Computed values

## c-Si (Fd-3m) at a substitutional In doping level of 7.7×10²⁰ cm⁻³ (atomic fraction 1.56%), neutral dopants on a regular lattice, r2SCAN cell of the dopant-free crystal, SOC off
LAK on r2SCAN geometries results
remark: not checked against measurements
Fermi level position below the valence band maximum of the undoped host at the same hole concentration with a jellium background: 0.254 eV

## Si3Ge:B (P-4m2, 4.17% of Si sites, [B] = 1.5×10²¹ cm⁻³), ordered alloy, periodic array of neutral dopants, site beside 4 Si, at the undoped r2SCAN lattice, site symmetry -42m, no spin-orbit coupling
HSE06 on r2SCAN geometries results
remark: not checked against measurements; another form is close in energy, and other methods may prefer it
EF depth below EV (undoped host in the RBA, same hole density p): 0.423 eV
rigid-band density of states at the Fermi level of the undoped host at the same hole concentration: 5.9e+21 per eV per cm³

## 4H-SiC (P63mc) with Al on 2.78% of the Si sites (1.3×10²¹ cm⁻³), periodic array of neutral dopants, site beside 4 C (hexagonal), at the undoped r2SCAN lattice, site symmetry 3m, no spin-orbit coupling
TASK on r2SCAN geometries results
remark: not checked against measurements; another form is close in energy, and other methods may prefer it
εv − εF: 0.175 eV
distance of the Fermi level below the bottom of the conduction band: 3.095 eV

## SiGe (F-43m) with Al on 0.926% of the Si sites (2.2×10²⁰ cm⁻³), ordered alloy, periodic array of neutral dopants, at the undoped r2SCAN lattice, no spin-orbit coupling
DFT-r2SCAN results
remark: not checked against measurements
εv − εF: 0.132 eV
distance of the Fermi level below the bottom of the conduction band: 0.885 eV